Computed values

When the etch step (*O)3SiF + HF(g) + HF(g) → (*O)2SiF2 + *OH + HF(g) (HF breaking the Si-O back bond, with a second HF as the proton's relay) on a-SiO2, surface OH number density = 4.1 per nm² (Si site with initial d(Si–F) = 1.59 Å and d(Si–O) = 1.60, 1.62, 1.63 Å, 1.45 nm² supercell) is calculated with rev-vdW-DF2//r2SCAN+rVV10 (remark: r2SCAN+rVV10 missed its lab check on barriers; a higher saddle may lie on the way; one patch of a glass that a learned potential made; one site of one small amorphous model; the reference surface relaxed to a lower form; the surface is metastable, as it has a lower form), the energy barrier from the adsorbed state is 1.09 eV, the energy of the TS referenced to the separated reactants is -0.08 eV and the reverse activation barrier relative to the adsorbed products is 1.36 eV.
When the etch step (*C)3Si• + BCl3(g) → (*C)3SiCl + BCl2(g) (the dangling bond taking Cl from BCl3) on 4H-SiC(0001), with one H on each top Si atom (0.98 nm² cell) is calculated with RPBE//r2SCAN+rVV10 (remark: r2SCAN+rVV10 missed its lab check on barriers; on the hexagonally stacked one of this polytype's two terraces; semilocal DFT tends to lower or remove radicals' barriers), the activation energy E_a with respect to the adsorbed reactant state is 0.88 eV, the ΔE‡ measured from the separated reactants is 1.01 eV, the E_a,rev (from adsorbed products) is 0.31 eV and the ΔE_overall (maximum of later-state minus earlier-state energy, incl. desorption) is 1.01 eV.
When the etch step (*Ge)SiBr3 + H(g) → *Ge• + SiHBr3(g) (H• breaking the last Si-Ge back bond, from the Si side) on Ge(111) with one H bonded to every outermost Ge atom (cell area 1.25 nm²) is calculated with r2SCAN+rVV10 (remark: this method missed its lab check on barriers; no saddle was found; semilocal DFT tends to lower or remove radicals' barriers), the energy barrier from the start of the reaction path is 0.00 eV and the max_(i<j) (E_j − E_i) along the reaction path, including desorption is 0.36 eV.
When the etch step (*Si)2(*SiH)Si• + NF3(g) → (*Si)2(*SiH)SiF + NF2(g) (the dangling bond taking F from NF3) on Si(100)-(2×1), with one H on each dimer atom (1.18 nm² cell) is calculated with HSE06-D3(BJ)//r2SCAN+rVV10 with a ωB97M-V cluster correction (remark: r2SCAN+rVV10 missed its lab check on barriers; semilocal DFT tends to lower or remove radicals' barriers), the activation energy E_a with respect to the adsorbed reactant state is 0.34 eV, the ΔE‡ measured from the separated reactants is 0.22 eV, the E_a,rev (from adsorbed products) is 3.68 eV and the ΔE_overall (maximum of later-state minus earlier-state energy, incl. desorption) is 0.34 eV.
We ran rev-vdW-DF2//r2SCAN+rVV10 on the reaction NH3(g) + H* → NH2* + H2(g) (exchange with a surface group; the molecule's H atom bonds to the surface group's H atom, and the rest of the molecule stays on the surface) at a surface In atom on InN(0001) with adsorbed H (0.75 ML H coverage, 1.30 nm² surface cell) (remark: not checked against measurements; a higher saddle may lie on the way; the barrier may be largely the molecule's release from another site; the saddle covers only a later part of the step; the saddle may be that of another motion) and found that its energy barrier measured from the adsorbed state is 1.28 eV and its apparent barrier referenced to separated reactants is -0.15 eV.
We ran HSE06-D3(BJ)//r2SCAN+rVV10 on the ligand transfer F* + B(CH3)3 → CH3* + BF(CH3)2, which hands CH3 to the added Al atom (originally bonded to 5 F) on AlF3/α-AlF3(01-12) with one AlF3 unit added (cell area 1.92 nm²) (remark: r2SCAN+rVV10 missed its lab check on barriers; a higher saddle may lie on the way; the saddle covers only a later part of the step) and found that its energy barrier from the adsorbed state is 1.27 eV, its energy of the TS referenced to the separated reactants is 0.65 eV and its max_(i<j) (E_j − E_i) along the reaction path, including desorption is 1.27 eV.
We ran RPBE//r2SCAN+rVV10 on the ligand transfer F* + AlCl(CH3)2 → CH3* + AlFCl(CH3), which hands CH3 to a top Sr atom (originally bonded to 7 F) on SrF2 (111) (cell area 1.29 nm²) (remark: r2SCAN+rVV10 missed its lab check on barriers; a higher saddle may lie on the way) and found that its energy barrier from the adsorbed state is 2.35 eV, its energy of the TS referenced to the separated reactants is 1.56 eV, its reverse activation barrier relative to the adsorbed products is 1.23 eV and its max_(i<j) (E_j − E_i) along the reaction path, including desorption is 2.35 eV.
When the ligand transfer F* + B(CH3)3 → CH3* + BF(CH3)2, which hands CH3 to a top La atom (originally bonded to 9 F) on LaF3(0001) (1.33 nm² cell) is calculated with ωB97M-V//r2SCAN+rVV10 (remark: r2SCAN+rVV10 missed its lab check on barriers; a higher saddle may lie on the way; a lower path may exist; the barrier may be largely the molecule's release from another site; the saddle covers only a later part of the step), the energy barrier from the adsorbed state is 2.01 eV, the energy of the TS referenced to the separated reactants is 1.24 eV and the max_(i<j) (E_j − E_i) along the reaction path, including desorption is 2.16 eV.